Formula & Space group & Case & Theory & Remark & Result \\
\hline
Cd6SSeTe4 & Cm & - & Stillinger-Weber (force field) & - & lowest zone-centre optic mode frequency (negative when imaginary) 35.15 cm⁻¹ \\
C48H20Cl4 & P-1 & at 4 GPa & PET-MAD-S 1.6+D3(BJ) (machine-learned potential) & - & lowest zone-centre optic mode frequency (negative when imaginary) 52.91 cm⁻¹ \\
Nb2CaSrO6 & No. 31 & - & SevenNet-0 (machine-learned potential) & - & lowest zone-centre optic mode frequency (negative when imaginary) 81.48 cm⁻¹ \\
rutile MgF2 & - & biaxially strained by -1% in the (001) plane & optB88-vdW & doubtful: the differences between the cells may be largely numerical noise or rounding & lowest zone-centre optic mode frequency (negative when imaginary) 49.11 cm⁻¹ \\
NiAg2Sn4 & C2/m & - & PET-OMat-S (machine-learned potential) & - & lowest zone-centre optic mode frequency (negative when imaginary) 46.66 cm⁻¹ \\
SnHfS2Se2 & No. 8 & - & optB88-vdW & - & lowest zone-centre optic mode frequency (negative when imaginary) 48.86 cm⁻¹ \\
Ni4PtPd2Fe & No. 47 & - & DFT (PBEsol) & - & lowest zone-centre optic mode frequency (negative when imaginary) 102.8 cm⁻¹ \\
SnNiCu2 & No. 123 & ε_[110] = -1.5%, uniaxial & HSE06 hybrid DFT & - & lowest zone-centre optic mode frequency (negative when imaginary) 117.8 cm⁻¹ \\
HfZr3SnO10 & R3m & - & SevenNet-0 (machine-learned potential) & - & lowest zone-centre optic mode frequency (negative when imaginary) 69.38 cm⁻¹ \\
KRb2NF6 & No. 225 & - & DFT-LDA & - & lowest zone-centre optic mode frequency (negative when imaginary) 44.26 cm⁻¹; mean electronic dielectric constant ε_∞ 2.869; polarization-averaged long-wavelength refractive index 1.694; Δn (n_e − n_o) 0.000 \\
Al2In2SbAs3 & No. 65 & - & PET-MAD-S 1.6 (machine-learned potential) & - & lowest zone-centre optic mode frequency (negative when imaginary) -89.44 cm⁻¹ \\
HfY2MgO6 & No. 148 & - & DFT (PBEsol) & - & lowest zone-centre optic mode frequency (negative when imaginary) 123.8 cm⁻¹; mean electronic dielectric constant ε_∞ 4.217; polarization-averaged long-wavelength refractive index 2.054; Δn (n_e − n_o) -0.220 \\
TiNb3Co2Si4 & C2 & - & DFT (PBEsol) & - & lowest zone-centre optic mode frequency (negative when imaginary) 128.0 cm⁻¹ \\
Al2PN & Amm2 & - & DFT-LDA & doubtful: it relaxed to a cell whose proportions differ from the given one's by over 8% & lowest zone-centre optic mode frequency (negative when imaginary) -227.1 cm⁻¹ \\
Zn2Fe3Ho & No. 191 & - & r2SCAN meta-GGA & - & lowest zone-centre optic mode frequency (negative when imaginary) 49.34 cm⁻¹ \\
Tl3Ga5C6 & Pm & - & PET-MAD-S 1.6 (machine-learned potential) & - & lowest zone-centre optic mode frequency (negative when imaginary) -40.04 cm⁻¹ \\
1T-PtSe2 & P-3m1 & - & DFT-LDA & - & lowest zone-centre optic mode frequency (negative when imaginary) 163.4 cm⁻¹ \\
Mg3S2Te & No. 71 & - & DFT (PBEsol) & - & lowest zone-centre optic mode frequency (negative when imaginary) 74.82 cm⁻¹ \\
Ag2TeS & No. 36 & - & DFT (PBEsol) & - & lowest zone-centre optic mode frequency (negative when imaginary) 27.45 cm⁻¹ \\
Ag6Si & No. 123 & - & HSE06 hybrid DFT & - & lowest zone-centre optic mode frequency (negative when imaginary) 75.83 cm⁻¹ \\
In5AlSb6 & Pm & - & PET-MAD-S 1.6 (machine-learned potential) & - & lowest zone-centre optic mode frequency (negative when imaginary) 33.10 cm⁻¹ \\
Mn4Sb2AsP & P-3m1 & - & SevenNet-0 (machine-learned potential) & - & lowest zone-centre optic mode frequency (negative when imaginary) 59.31 cm⁻¹ \\
W3VNb2 & No. 123 & - & DFT (PBEsol) & - & lowest zone-centre optic mode frequency (negative when imaginary) 71.82 cm⁻¹ \\
Bi2MgO6 & No. 12 & - & MACE-MPA-0 (machine-learned potential) & - & lowest zone-centre optic mode frequency (negative when imaginary) 79.47 cm⁻¹ \\